Simulation summary

compound, symmetry, theory, result
Li3Mg2RuO6, C2/m, hybrid DFT (HSE06), calculated smallest direct gap 2.92 eV
Ti2CrCoIr2Ga2, P-4m2, DFT (r2SCAN), number of 3d electrons per titanium atom in filled states 2.9; DOS-weighted average of E − E_F over occupied Ti 3d states -2.65 eV; number of 3d electrons per chromium atom in filled states 5.1; DOS-weighted average of E − E_F over occupied Cr 3d states -2.51 eV; number of 3d electrons per cobalt atom in filled states 7.8; DOS-weighted average of E − E_F over occupied Co 3d states -2.22 eV
BaCuGaF6, C2, DFT (r2SCAN), d_NN(Ga–F) 1.87 Å; d_NN(Cu–F) 1.92 Å; d_NN(Ba–F) 2.60 Å
Ba3Ti2O7, Fmm2, DFT (r2SCAN), DOS effective mass m_d* of the conduction band 2.5 m0; 300 K effective density of conduction-band states N_C 1e+20 cm^-3; spacing of the two lowest CBs 0.02 eV; effective hole mass 5.0 m0; DOS effective mass m*_DOS (holes) 11 m0; valence-band effective DOS at 300 K 9e+20 cm^-3
Mg3HfFe8, R3m, DFT (r2SCAN), μ_Hf -0.64 Bohr magnetons
Ca2FeTaO6, P21/m, r2SCAN+U, hole mass along the b-axis 0.77 m0; hole effective mass at 8 degrees from the crystallographic a direction 5.0 m0; hole eff. mass (8° from ab-plane normal) 16 m0
Ba2MgS2Br2, I4/mmm, r2SCAN+rVV10, average volume per atom 29 Å^3/atom
Ca2Pd3Ga4, Fmmm, DFT (r2SCAN), number of 4d electrons per palladium atom in filled states 9.4; DOS-weighted average of E − E_F over occupied Pd 4d states -3.37 eV; number of 4s electrons per gallium atom in filled states 1.3; DOS-weighted average of E − E_F over occupied Ga 4s states -6.06 eV; number of 4p electrons per gallium atom in filled states 2.2; DOS-weighted average of E − E_F over occupied Ga 4p states -2.86 eV
LaMo2O7F, P2/c, hybrid DFT (HSE06), calculated band-gap energy 4.6 eV
Ti6Mn5Si, Pmmn, DFT (r2SCAN), average volume per atom 14 Å^3/atom
Pd5PbP, P4/mmm, DFT (r2SCAN), number of 3p electrons per phosphorus atom in filled states 3.5; DOS-weighted average of E − E_F over occupied P 3p states -5.57 eV
Ba2Ir4In13, Cmc21, DFT (r2SCAN), unscreened Drude ħω_p 2.64 eV; smallest principal value of unscreened ħω_p 1.39 eV; lowest-energy plasmon 11.89 eV; absorptance averaged over the solar spectrum in the opaque limit 45 %; daylight transmittance of a 10 nm film 23 %; width of the photon-energy range with hyperbolic dispersion 0.00 eV
N3SO2F, Cc, r2SCAN+rVV10, mean atoms-in-molecules (AIM) basin volume for N 13.7 Å^3; mean atoms-in-molecules (AIM) basin volume for S 4.1 Å^3; mean atoms-in-molecules (AIM) basin volume for O 17.0 Å^3; mean atoms-in-molecules (AIM) basin volume for F 15.6 Å^3
C13H13NO2S, P-1, r2SCAN+rVV10, CBM effective mass 4.60 m0
YPd, Cmcm, DFT (r2SCAN), reflectivity for light of wavelength 450 nm 44 %; reflectivity for light of wavelength 550 nm 52 %; reflectivity for light of wavelength 633 nm 54 %; reflectivity for light of wavelength 650 nm 55 %
WCrRuPt, Pmmm, DFT (r2SCAN), density of states at the Fermi energy 0.46 per eV per atom
selenium disulfide, C2, r2SCAN+rVV10, bulk-to-shear modulus ratio 2.22; longitudinal sound velocity 2.99 km/s; transverse acoustic velocity 1.59 km/s; v_m 1.77 km/s; Debye temperature (Θ_D) 176 K; minimum lattice thermal conductivity κ_min 0.38 W m⁻¹ K⁻¹
EuYCuSeS2, Cmcm, DFT (r2SCAN), μ_Eu 6.85 Bohr magnetons
SrYAgS3, Pnma, DFT (r2SCAN), effective electron mass in the b direction 0.46 m0; electron effective mass along the c axis 1.1 m0; electron effective mass along a 1.3 m0
Ag2HgICl3, Cm, r2SCAN+rVV10 shifted to the HSE06 gap, calculated energy difference ΔE (absorption onset minus band gap) 0.57 eV; absorption threshold for vertical transitions at α = 10 μm⁻¹ 3.30 eV; α_dir(589 nm) 0.00 per μm; maximum theoretical PV efficiency for a 0.5-micrometer-thick absorber (direct absorption only) 8.8 %
β-zinc tetraborate, -, DFT (r2SCAN), ΔE_hull 22 meV per atom; cohesive energy (E_coh) 6.26 eV atom⁻¹; density 4.05 g/cm3
Y5IrSe4, I4/mmm, DFT (r2SCAN), dip position in the reflection spectrum 540 nm; reflectance R(λ_dip) 21 %
Ta2V3Mn, P63/mmc, DFT (r2SCAN), density of states at the Fermi energy 0.41 per eV per atom
NbRuSi, Pnma, DFT (r2SCAN), average Bader charge of Nb 1.26 e; average Bader charge of Ru -1.10 e; average Bader charge of Si -0.16 e